DFT results

| crystal | case | theory | remark | result |
|---|---|---|---|---|
| TiI4 adsorbed on hydroxylated α-Al2O3(0001), with 15.3 bridging OH per nm² | coverage 0.73 per nm², intact | rev-vdW-DF2//r²SCAN+rVV10 | not checked against measurements | ΔE$_{ads}$ (negative means binding) -1.43 eV |
| alpha-quartz SiO$_{2}$ | fluorine interstitial (F$_{\mathrm{i}}$) | r²SCAN with HSE06 band edges | a lower state may be missing | no-phonon line energy for electron trapping by the defect in charge state 0 5.63 eV; lattice relaxation energy for electron capture by the 0 charge state 0.99 eV; ⟨ħω⟩ (e⁻ capture, initial q = 0) 106 meV; classical barrier for nonradiative electron capture in the 0 charge state 5.42 eV; PL band width W(300 K) for electron capture by the 0 state 0.78 eV |
| amorphous form of Ga$_{2}$O$_{3}$ | O atom (bonded to 3 Ga; 3.41 Å from the defect) at an O vacancy holding two H (charge 0; as two H on metals; the missing O was bonded to 3 Ga; nearest metals Ga at 1.6 Å, Ga at 1.8 Å, Ga at 2.7 Å, Ga at 2.8 Å and Ga at 3.4 Å) | r2SCAN | not checked against measurements; a learned potential made the glass; with the core hole its sign may differ | ΔE$_{B}$(O 1s, initial state) with respect to the pristine-film O average 0.82 eV; change in the atom's initial-state O 1s binding energy on introducing the defect 0.45 eV |
| SiI3OCH(CH3)2 adsorbed on Si/Ti-terminated C54-TiSi2(131) (axes a < b < c) | - | rev-vdW-DF2 | an adsorbate has partly split; some starts fell apart, so it may be short-lived | r(O–Si) within the adsorbate 1.75 Å; longest Si-I bond length in the adsorbate 3.02 Å |
| wurtzite GaN | copper substitutional on gallium (CuGa), charge 0, spin 1, about Cs symmetry, nucleus: Cu with 4 N at 1.96 to 1.99 Å, part of the defect and with the most spin | HSE06 | transition-metal guests' couplings missed their lab check; much of the isotropic part may be the PAW potential's error; the orbital term is left out, and may be large | ⁶³Cu HFC principal component of least magnitude -156 MHz; intermediate-magnitude principal value of the ⁶³Cu hyperfine tensor -273 MHz; principal value of A(⁶³Cu) with the largest magnitude -304 MHz; A$_{iso}$^core(⁶³Cu) -118 MHz |
| gaseous MnBr3 | name: manganese tribromide | ωB97M-V without VV10//ωB97X-D3(BJ) | - | net dipole moment 0.39 D |
| gas-phase reaction NbEt5 + NH3 → NbEt4(NH2) + C2H6 | - | ωB97M(2)//PBE0-D3(BJ) | not checked against measurements; the barrier from the reactants' complex may be much higher | single-step enthalpy of the transition state relative to separated reactants at 298 K 52.2 kJ/mol |
| zinc blende Si$_{0.5}$Ge$_{0.5}$ | sulfur substitutional on silicon (SSi), an ordered alloy, net spin 0 μB at charge +2 and 1 μB at charge +1 | DD-r²SCAN | such barriers missed their lab check, and real ones can be far lower | classical hole capture barrier at charge +1 from the configuration coordinate diagram 0.76 eV; Marcus barrier for hole capture in charge state +1 0.72 eV |